Within r2SCAN, a Zn atom (bonded to 4 O and 1 H; to 4 O without the defect; 2.01 Å from the defect) at an O vacancy holding one H (charge -1; as H on metal; the missing O was bonded to 1 Ga and 3 Zn; nearest metals Zn at 1.6 Å, Zn at 1.8 Å, Ga at 1.9 Å, Zn at 2.0 Å and In at 3.4 Å) in amorphous InGaZnO₄ (a-InGaZnO₄) (remark: such values missed their lab check; a learned potential made the glass; metals trap two of the electrons, and in HSE06 such forms are almost never as stable as charge +1; the sign means little, as η is near 1) is found to have a ⁶⁷Zn quadrupole coupling constant (C_Q) of 20.9 MHz and a quadrupole asymmetry parameter η of 0.99. Within r2SCAN, a Zn atom (bonded to 4 O at 1.92 to 2.12 Å) in a-In–Ga–Zn–O with cation ratio In:Ga:Zn = 5:1:6 (defect-free, melt-quenched sample 6) (remark: such values missed their lab check; a learned potential made the glass) is found to have a ⁶⁷Zn quadrupole coupling constant (C_Q) of 40.2 MHz and a quadrupole asymmetry parameter η of 0.40. Within HSE06 on r2SCAN geometries, a Zn atom (bonded to 4 O at 1.93 to 2.04 Å) in amorphous Ga-Zn oxide (Ga:Zn = 1:5) (defect-free, quenched sample 6) (remark: such values missed their lab check; a learned potential made the glass) is found to have a ⁶⁷Zn quadrupole coupling constant (C_Q) of 20.9 MHz. Within r2SCAN, a Zn atom (bonded to 4 O; 3.67 Å from the defect) at an O vacancy (charge 0; the missing O was bonded to 1 In, 1 Ga and 2 Zn; nearest metals Zn at 1.6 Å, Zn at 1.6 Å, In at 2.0 Å, Ga at 2.3 Å and Zn at 3.3 Å) in a-In–Ga–Zn–O with cation ratio In:Ga:Zn = 2:1:3 (remark: such values missed their lab check; a learned potential made the glass) is found to have a ⁶⁷Zn quadrupole coupling constant (C_Q) of 20.1 MHz and a quadrupole asymmetry parameter η of 0.54. Within r2SCAN, a Zn atom (bonded to 4 O at 1.87 to 2.23 Å) in a-In–Ga–Zn–O with cation ratio In:Ga:Zn = 2:1:2 (defect-free, melt-quenched sample 5) (remark: such values missed their lab check; a learned potential made the glass) is found to have a ⁶⁷Zn quadrupole coupling constant (C_Q) of 31.2 MHz and a quadrupole asymmetry parameter η of 0.69. A Zn atom (bonded to 4 O; 3.41 Å from the defect) at an O vacancy (charge +2; the missing O was bonded to 2 In and 2 Zn; nearest metals Zn at 2.0 Å, In at 2.4 Å, Zn at 2.6 Å, In at 2.9 Å and Zn at 3.3 Å) in amorphous oxide of In and Zn in the atomic ratio 1:5 was studied in r2SCAN (remark: such values missed their lab check; a learned potential made the glass), where its ⁶⁷Zn quadrupole coupling constant (C_Q) equals 22.2 MHz and its quadrupole asymmetry parameter η equals 0.49. Within LAK on r2SCAN geometries, a Zn atom (bonded to 4 O; 3.92 Å from the defect) at an O vacancy with one H 2.4 Å away (charge -1; as H on metal; the missing O was bonded to 1 Ga and 2 Zn; the metals nearest to the vacant site are Ga at 1.4 Å, Zn at 1.6 Å, Zn at 1.7 Å, Ga at 3.3 Å and Ga at 3.4 Å) in amorphous Ga-Zn oxide (Ga:Zn = 1:1) (remark: such values missed their lab check; a learned potential made the glass; metals trap two of the electrons) is found to have a ⁶⁷Zn quadrupole coupling constant (C_Q) of -8.1 MHz. Within LAK on r2SCAN geometries, a Zn atom (neighbours O at 1.94, 2.02 and 2.06 Å; H at 1.74 Å; nearest metal Zn at 2.75 Å; 1.74 Å from the defect) at an O vacancy holding one H (charge -1; as H on metal; the missing O was bonded to 1 In and 3 Zn; nearest metals Zn at 1.9 Å, Zn at 2.1 Å, Zn at 2.1 Å, In at 2.2 Å and Zn at 3.1 Å) in amorphous In-Zn oxide (In:Zn = 1:3) (remark: such values missed their lab check; a learned potential made the glass; it may ionize in a larger cell; metals trap two of the electrons, and in HSE06 such forms are almost never as stable as charge +1) is found to have a ⁶⁷Zn quadrupole coupling constant (C_Q) of -18.4 MHz and a quadrupole asymmetry parameter η of 0.25. A Zn atom (bonded to 3 O; to 4 O without the defect; 2.76 Å from the defect) at an O vacancy holding two H (charge 0; as two H on metals; the missing O was bonded to 2 In, 1 Ga and 1 Zn; nearest metals In at 2.0 Å, In at 2.2 Å, Ga at 2.3 Å, Zn at 2.8 Å and Ga at 3.3 Å) in amorphous In-Ga-Zn oxide (In:Ga:Zn = 3:1:2) was studied in HSE06 on r2SCAN geometries (remark: such values missed their lab check; a learned potential made the glass; includes a lasting rearrangement of the glass), where its ⁶⁷Zn quadrupole coupling constant (C_Q) equals 49.0 MHz. A Zn atom (with a share of the trapped electrons; neighbours O at 1.93, 2.04 and 2.14 Å; nearest metal In at 2.77 Å; 3.76 Å from the defect) at interstitial H (charge -1; as a hydroxyl; nearest metals Zn at 2.5 Å, Zn at 2.7 Å, In at 2.8 Å, In at 2.8 Å and In at 3.0 Å) in amorphous oxide of In and Zn in the atomic ratio 1:1 was studied in HSE06 on r2SCAN geometries (remark: such values missed their lab check; a learned potential made the glass; it may ionize in a larger cell; metals trap two of the electrons, and in HSE06 such forms are almost never as stable as charge +1), where its ⁶⁷Zn quadrupole coupling constant (C_Q) equals 23.4 MHz and its quadrupole asymmetry parameter η equals 0.72. Within HSE06 on r2SCAN geometries, a Zn atom (bonded to 4 O; 3.26 Å from the defect) at an O vacancy (charge 0; the missing O was bonded to 2 In and 2 Zn; nearest metals Zn at 2.1 Å, Zn at 2.2 Å, In at 2.3 Å, In at 2.6 Å and Zn at 3.3 Å) in amorphous In-Zn oxide (In:Zn = 1:2) (remark: such values missed their lab check; a learned potential made the glass) is found to have a ⁶⁷Zn quadrupole coupling constant (C_Q) of 29.2 MHz. A Zn atom (bonded to 4 O; 3.29 Å from the defect) at an O vacancy holding one H (charge +1; as H on metal; the missing O was bonded to 1 In, 2 Ga and 1 Zn; nearest metals Ga at 1.8 Å, In at 2.0 Å, Ga at 2.6 Å, Zn at 3.1 Å and Ga at 3.2 Å) in a-In–Ga–Zn–O with cation ratio In:Ga:Zn = 3:2:1 was studied in LAK on r2SCAN geometries (remark: such values missed their lab check; a learned potential made the glass), where its ⁶⁷Zn quadrupole coupling constant (C_Q) equals 27.0 MHz. A Zn atom (bonded to 4 O; to 3 O without the defect; 3.68 Å from the defect) at interstitial H (charge -1; as H on metal; nearest metals Ga at 1.7 Å, Zn at 1.7 Å, Ga at 2.6 Å, Zn at 2.9 Å and Zn at 3.3 Å) in amorphous oxide of Ga and Zn in the atomic ratio 1:2 was studied in LAK on r2SCAN geometries (remark: such values missed their lab check; a learned potential made the glass; usually not the lowest form at this charge), where its ⁶⁷Zn quadrupole coupling constant (C_Q) equals 14.2 MHz. Within r2SCAN, a Zn atom (bonded to 4 O; 2.63 Å from the defect) at an O vacancy with one H 4.1 Å away (charge -1; as H on metal; the missing O was bonded to 2 Ga and 1 Zn; the metals nearest to the vacant site are Zn at 1.3 Å, Ga at 1.4 Å, Ga at 2.5 Å, Ga at 3.3 Å and Ga at 3.7 Å) in amorphous Ga-Zn oxide (Ga:Zn = 2:1) (remark: such values missed their lab check; a learned potential made the glass; metals trap two of the electrons; includes a lasting rearrangement of the glass) is found to have a ⁶⁷Zn quadrupole coupling constant (C_Q) of 13.4 MHz and a quadrupole asymmetry parameter η of 0.13. A Zn atom (bonded to 4 O and 1 H; to 4 O without the defect; 1.87 Å from the defect) at an O vacancy with one H 2.1 Å away (charge -1; as H on metal; the missing O was bonded to 1 Ga and 3 Zn; the metals nearest to the vacant site are Ga at 1.5 Å, Zn at 1.7 Å, Zn at 1.8 Å, Zn at 2.0 Å and Zn at 3.3 Å) in a-In–Ga–Zn–O with cation ratio In:Ga:Zn = 1:1:2 was studied in HSE06 on r2SCAN geometries (remark: such values missed their lab check; a learned potential made the glass; it may ionize in a larger cell; metals trap two of the electrons, and in HSE06 such forms are almost never as stable as charge +1), where its ⁶⁷Zn quadrupole coupling constant (C_Q) equals -11.8 MHz. A Zn atom (neighbours O at 2.01, 2.06, 2.13 and 2.21 Å; H at 1.64 Å; nearest metal Ga at 2.86 Å; 1.64 Å from the defect) at an O vacancy with one H 2.9 Å away (charge -1; as H on metal; the missing O was bonded to 2 In, 1 Ga and 1 Zn; the metals nearest to the vacant site are Ga at 1.4 Å, In at 2.0 Å, In at 2.2 Å, Zn at 2.4 Å and Ga at 3.2 Å) in amorphous In-Ga-Zn oxide (In:Ga:Zn = 3:1:1) was studied in r2SCAN (remark: such values missed their lab check; a learned potential made the glass; the structure isn't a minimum in HSE06; it may ionize in a larger cell; metals trap two of the electrons, and in HSE06 such forms are almost never as stable as charge +1), where its ⁶⁷Zn quadrupole coupling constant (C_Q) equals 27.4 MHz and its quadrupole asymmetry parameter η equals 0.66. Within HSE06 on r2SCAN geometries, a Zn atom (bonded to 4 O; 2.52 Å from the defect) at interstitial H (charge +1; as a hydroxyl; nearest metals Ga at 2.4 Å, Zn at 2.5 Å, Ga at 3.0 Å, Ga at 3.1 Å and Ga at 3.2 Å) in amorphous Ga-Zn oxide (Ga:Zn = 5:1) (remark: such values missed their lab check; a learned potential made the glass) is found to have a ⁶⁷Zn quadrupole coupling constant (C_Q) of 22.6 MHz. A Zn atom (bonded to 4 O at 1.88 to 2.16 Å) in a-In–Ga–Zn–O with cation ratio In:Ga:Zn = 1:4:1 (defect-free, melt-quenched sample 5) was studied in r2SCAN (remark: such values missed their lab check; a learned potential made the glass), where its ⁶⁷Zn quadrupole coupling constant (C_Q) equals 28.9 MHz and its quadrupole asymmetry parameter η equals 0.78. Within HSE06 on r2SCAN geometries, a Zn atom (bonded to 4 O; 3.90 Å from the defect) at an O vacancy with one H 2.3 Å away (charge -1; as H on metal; the missing O was bonded to 1 Ga and 3 Zn; the metals nearest to the vacant site are Ga at 1.5 Å, Zn at 1.7 Å, Zn at 1.7 Å, Zn at 2.6 Å and In at 3.4 Å) in a-In–Ga–Zn–O with cation ratio In:Ga:Zn = 1:3:6 (remark: such values missed their lab check; a learned potential made the glass; metals trap two of the electrons, and in HSE06 such forms are almost never as stable as charge +1) is found to have a ⁶⁷Zn quadrupole coupling constant (C_Q) of 20.8 MHz. A Zn atom (neighbours O at 1.90, 1.94, 1.99 and 2.04 Å; nearest metal Zn at 3.08 Å; 2.09 Å from the defect) at an O vacancy (charge +2; the missing O was bonded to 3 In and 1 Zn; nearest metals Zn at 2.1 Å, In at 2.5 Å, In at 2.6 Å, In at 2.8 Å and Zn at 3.1 Å) in a-In–Ga–Zn–O with cation ratio In:Ga:Zn = 5:1:3 was studied in r2SCAN (remark: such values missed their lab check; a learned potential made the glass; includes a lasting rearrangement of the glass), where its ⁶⁷Zn quadrupole coupling constant (C_Q) equals -20.6 MHz and its quadrupole asymmetry parameter η equals 0.35. A Zn atom (bonded to 3 O; to 4 O without the defect; 1.89 Å from the defect) at an O vacancy (charge 0; the missing O was bonded to 2 Ga and 1 Zn; nearest metals Ga at 1.5 Å, Ga at 1.6 Å, Zn at 1.9 Å, Ga at 3.5 Å and Zn at 3.5 Å) in a-In–Ga–Zn–O with cation ratio In:Ga:Zn = 1:3:2 was studied in r2SCAN (remark: such values missed their lab check; a learned potential made the glass), where its ⁶⁷Zn quadrupole coupling constant (C_Q) equals 27.3 MHz and its quadrupole asymmetry parameter η equals 0.67. Within LAK on r2SCAN geometries, a Zn atom (bonded to 4 O; 3.81 Å from the defect) at an O vacancy holding two H (charge +2; as one H on metal and a hydroxyl; the missing O was bonded to 1 In, 1 Ga and 2 Zn; nearest metals Ga at 1.9 Å, Zn at 2.0 Å, In at 2.6 Å, Ga at 3.3 Å and Zn at 3.5 Å) in a-In–Ga–Zn–O with cation ratio In:Ga:Zn = 1:1:4 (remark: such values missed their lab check; a learned potential made the glass; the structure isn't a minimum in HSE06) is found to have a ⁶⁷Zn quadrupole coupling constant (C_Q) of -25.0 MHz. A Zn atom (bonded to 5 O; 3.53 Å from the defect) at interstitial H (charge -1; as a hydroxyl; nearest metals Ga at 2.5 Å, Ga at 2.5 Å, In at 2.6 Å, In at 2.7 Å and In at 2.8 Å) in amorphous In-Ga-Zn oxide (In:Ga:Zn = 4:1:1) was studied in r2SCAN (remark: such values missed their lab check; a learned potential made the glass; the structure isn't a minimum in HSE06; metals trap two of the electrons, and in HSE06 such forms are almost never as stable as charge +1), where its ⁶⁷Zn quadrupole coupling constant (C_Q) equals 22.1 MHz and its quadrupole asymmetry parameter η equals 0.81. Within LAK on r2SCAN geometries, a Zn atom (bonded to 4 O; 2.47 Å from the defect) at interstitial H (charge -1; as a hydroxyl; nearest metals Zn at 2.5 Å, In at 2.6 Å, In at 2.6 Å, Zn at 2.7 Å and In at 2.9 Å) in amorphous oxide of In and Zn in the atomic ratio 2:1 (remark: such values missed their lab check; a learned potential made the glass; it may ionize in a larger cell; metals trap two of the electrons, and in HSE06 such forms are almost never as stable as charge +1; includes a lasting rearrangement of the glass) is found to have a ⁶⁷Zn quadrupole coupling constant (C_Q) of 19.3 MHz.